Crystal	Space group	System	Method	Remark	Result
HfZrO4	Pc, #7	Ga_Hf–Y_Zr center, polar orthorhombic phase, Hf and Zr in alternate (001) planes, charge -1, spin 1/2, about C1 symmetry, nucleus: O with 2 Hf at 2.03 to 2.23 Å and 1 Zr at 2.18 Å, 2.51 Å from the atom with the most spin	hybrid DFT (HSE06)	this charge is never the stable one; the sign means little, as η is near 1	quadrupolar coupling constant χ of oxygen-17 1.92 MHz; EFG asymmetry parameter η 0.91
rutile TiO2	-	Zn_Ti, charge -1, spin 1/2, about Cs symmetry, nucleus: O with 2 Ti at 2.09 Å and 1 Zn at 2.11 Å, with the most spin	r2SCAN on HSE06 geometries	this charge is never the stable one	quadrupolar coupling constant χ of oxygen-17 -12.9 MHz; spin-up minus spin-down electron count in the atom's Voronoi cell 0.814 electrons
cubic BN	-	B_N, charge +1, spin 1/2, about Cs symmetry, nucleus: N with 4 B at 1.52 to 1.58 Å, 2.64 Å from the atom with the most spin, mean of 2 alike	hybrid DFT (HSE06)	the ground state is unsure	nitrogen-14 hyperfine interaction tensor eigenvalue closest to zero 1.30 MHz; ¹⁴N principal hyperfine coupling constant (middle by magnitude) 1.33 MHz; largest-magnitude principal component of the nitrogen-14 hyperfine interaction 9.04 MHz; core-polarization contribution to the ¹⁴N isotropic hyperfine coupling constant -2.13 MHz
one Ti atom filling a single Al vacancy in the top atomic layer of the Al-terminated (100) facet of NiAl	-	-	rev-vdW-DF2	this method missed its lab check on pure metals; the clean slab may be magnetic	E_sub (Ti replacing Al, solid Ti and Al as references) 0.38 eV